Formula	Case	Functional	Remark	Initial-state Zn 1s binding energy relative to the average for zinc in the defect-free film [eV]	Zn 1s binding energy shift without final-state effects, relative to the same atom in the absence of the defect [eV]
amorphous InGaZnO4 of low density (5.24 g/cm³)	Zn atom (bonded to 3 O and 1 H; to 4 O without the defect; 2.00 Å from the defect) at an O vacancy holding one H (charge -1; as H on metal; the missing O was bonded to 2 Ga and 1 Zn; nearest metals Ga at 1.8 Å, Zn at 2.0 Å, Ga at 2.8 Å, Zn at 3.1 Å and Zn at 3.6 Å)	r2SCAN	not checked against measurements; a learned potential made the glass; it may ionize in a larger cell; metals trap two of the electrons, and in HSE06 such forms are almost never as stable as charge +1; without the cell's charged background, about 0.2 eV higher per unit of positive charge; with the core hole its sign may differ	0.30	0.43
amorphous In-Ga-Zn-O (In:Ga:Zn = 1:1:2)	Zn atom (bonded to 4 O; 3.58 Å from the defect) at an O vacancy holding one H (charge +1; as H on metal; the missing O was bonded to 1 In, 1 Ga and 2 Zn; nearest metals Zn at 1.6 Å, In at 2.0 Å, Ga at 2.5 Å, Zn at 3.1 Å and Zn at 3.3 Å)	r2SCAN	not checked against measurements; a learned potential made the glass; includes a lasting rearrangement of the glass; without the cell's charged background, about 0.2 eV higher per unit of positive charge; with the core hole its sign may differ	-0.28	0.25
amorphous In-Ga-Zn-O (In:Ga:Zn = 1:3:6)	Zn atom (bonded to 3 O and 1 H; to 4 O without the defect; 1.65 Å from the defect) at interstitial H (charge -1; as H on metal; nearest metals Zn at 1.6 Å, Zn at 1.6 Å, In at 2.7 Å, Zn at 3.1 Å and Zn at 3.2 Å)	r2SCAN	not checked against measurements; a learned potential made the glass; usually not the lowest form at this charge; includes a lasting rearrangement of the glass; without the cell's charged background, about 0.2 eV higher per unit of positive charge; with the core hole its sign may differ	0.27	0.14
amorphous In-Ga-Zn-O (In:Ga:Zn = 2:1:2)	Zn atom (bonded to 4 O; 3.72 Å from the defect) at an O vacancy (charge +2; the missing O was bonded to 3 In; nearest metals In at 2.2 Å, In at 2.9 Å, In at 3.0 Å, Zn at 3.1 Å and Ga at 3.6 Å)	r2SCAN	not checked against measurements; a learned potential made the glass; without the cell's charged background, about 0.2 eV higher per unit of positive charge; with the core hole its sign may differ	-0.16	0.25
amorphous In-Ga-Zn-O (In:Ga:Zn = 1:1:4)	Zn atom (bonded to 5 O; 2.86 Å from the defect) at interstitial H (charge -1; as a hydroxyl; nearest metals Zn at 2.5 Å, Zn at 2.6 Å, In at 2.7 Å, In at 2.8 Å and Zn at 2.9 Å)	r2SCAN	not checked against measurements; a learned potential made the glass; it may ionize in a larger cell; metals trap two of the electrons, and in HSE06 such forms are almost never as stable as charge +1; without the cell's charged background, about 0.2 eV higher per unit of positive charge; with the core hole its sign may differ	-0.06	-0.08
amorphous In-Ga-Zn-O (In:Ga:Zn = 3:1:2)	Zn atom (neighbours O at 1.87, 1.97 and 1.99 Å; H at 1.91 Å; nearest metal In at 3.02 Å; 1.91 Å from the defect) at an O vacancy holding one H (charge +1; as H on metal; the missing O was bonded to 3 In and 1 Zn; nearest metals Zn at 2.0 Å, In at 2.2 Å, In at 2.5 Å, In at 2.5 Å and In at 3.6 Å)	r2SCAN	not checked against measurements; a learned potential made the glass; without the cell's charged background, about 0.2 eV higher per unit of positive charge; with the core hole its sign may differ	0.74	0.71
amorphous In-Ga-Zn-O (In:Ga:Zn = 1:3:2)	Zn atom (bonded to 5 O; to 4 O without the defect; 3.07 Å from the defect) at an O vacancy holding two H (charge 0; as two H on metals; the missing O was bonded to 1 Ga and 3 Zn; nearest metals Ga at 1.8 Å, Zn at 2.0 Å, Zn at 2.2 Å, Zn at 2.2 Å and Ga at 3.0 Å)	r2SCAN	not checked against measurements; a learned potential made the glass; with the core hole its sign may differ	0.55	0.01
amorphous In-Ga-Zn-O (In:Ga:Zn = 2:2:1)	Zn atom (bonded to 4 O; 3.35 Å from the defect) at interstitial H (charge +1; as a hydroxyl; nearest metals Ga at 2.2 Å, Ga at 2.5 Å, Ga at 2.7 Å, In at 2.8 Å and Ga at 3.3 Å)	r2SCAN	not checked against measurements; a learned potential made the glass; without the cell's charged background, about 0.2 eV higher per unit of positive charge; with the core hole its sign may differ	0.07	0.11